First-principles data

bcc Fe by PBE => lattice constant a 2.840 Å, density 8.094 g/cm³, mean distance to the nearest neighbour 2.460 Å, mean distance from Fe to its 8 nearest neighbours 2.460 Å; vs experiment: a = 2.87 Å (298 K), density = 7897 kg/m³ (293 K, pure)
rock-salt PbTe in Fm-3m, I substituting for Te, 1 in 16 by r2SCAN => lattice constant a 6.557 Å, mean distance from the doped site to its 6 nearest neighbours 3.408 Å, change in volume per atom 1.029 %
As1 Sb1 in C2/m, No. 12 by PBE => lattice constant a 7.793 Å, lattice constant b 4.117 Å, lattice constant c 7.085 Å, density 6.065 g/cm³, mean distance to the nearest neighbour 2.675 Å, mean distance from Sb to its 6 nearest neighbours 3.081 Å; vs experiment: As1 Sb1 (allemontite, R-3m): density = 6 g/cm³
Ge11 Sn5 in Pmm2, No. 25, Ga on the Sn site (site 1 of 3), 1/10 substitution by r2SCAN => lattice constant a 4.184 Å, lattice constant b 16.75 Å, lattice constant c 5.953 Å, mean distance from the doped site to its 4 nearest neighbours 2.480 Å, change in volume per atom -1.608 %
CuAu-type NaBi by PBEsol => lattice constant a 3.384 Å, lattice constant c 4.847 Å; vs experiment: a = 3.47, c = 4.81 Å (NaBi type)
Al1 B1 N2, two-dimensional (2D) nanosheet by PBE => lattice constant a 2.815 Å, mean distance to the nearest neighbour 1.539 Å, height between the outermost atoms 0.000 Å, mean distance from B to its 3 nearest neighbours 1.513 Å, mean distance from Al to its 3 nearest neighbours 1.764 Å
Al2 Ni1 Ru1 in P4/mmm, No. 123, Cu on the Ru site, 1/8 substitution by PBE => lattice constant a 2.991 Å, lattice constant c 5.748 Å, mean distance from the doped site to its 14 nearest neighbours 2.739 Å, change in volume per atom -0.426 %
Al8 Ba1 Sr1 in C2/m, No. 12 by PBE => lattice constant a 6.387 Å, lattice constant b 11.29 Å, lattice constant c 6.385 Å
Al2 As1 P1 in Cm, No. 8, Cd on the Al site (next to 1 As and 3 P), biaxial ε_∥ = -3.6% in (11-20) ({110} in cubic indices), 1/18 substitution by PBEsol => lattice constant a 6.581 Å, lattice constant b 4.087 Å, lattice constant c 6.583 Å, mean distance from the doped site to its 4 nearest neighbours 2.513 Å, change in volume per atom 0.950 %
Bi1 Na1 S2 in I41/amd, No. 141 by r2SCAN => lattice constant a 5.658 Å, lattice constant c 11.66 Å, density 5.270 g/cm³, mean distance to the nearest neighbour 2.817 Å, mean distance from S to its 6 nearest neighbours 2.859 Å
Al1 As2 B3 P2 in R3m, No. 160 by LDA => lattice constant a 3.410 Å, lattice constant c 34.23 Å, density 3.920 g/cm³, mean distance to the nearest neighbour 2.026 Å, shortest distance between two atoms 1.939 Å
Ge3 Si5 in R3m, No. 160, P on the Si site (site 1 of 5), 1/20 substitution by PBEsol => lattice constant a 3.912 Å, lattice constant c 37.96 Å, mean distance from the doped site to its 4 nearest neighbours 2.362 Å, change in volume per atom -0.691 %
Ge6 Si5 Sn1 in P3m1, No. 156 by PBEsol => lattice constant a 3.963 Å, lattice constant c 19.69 Å
Mo1 S2 Se2 W1 in Cm, No. 8 by r²SCAN+D3(BJ) => lattice constant a 12.78 Å, lattice constant b 3.235 Å, lattice constant c 5.605 Å
hexagonal Sc3In, Pb on the In site, doped with 25% lead by PBE => lattice constant a 6.452 Å, lattice constant c 5.198 Å, mean distance from the doped site to its 12 nearest neighbours 3.216 Å, change in volume per atom 0.540 %
hexagonal Laves phase ScOs2, Hf on the Sc site, 1/12 substitution by r2SCAN => lattice constant a 5.170 Å, lattice constant c 8.563 Å, mean distance from the doped site to its 16 nearest neighbours 3.075 Å, change in volume per atom 0.008 %